Computed values

Task: estimate the r2SCAN meta-GGA result for orthorhombic PdCaSi$_2$ (space group No. 71).
Answer: mean interband ε2 from 800 to 2500 nm 31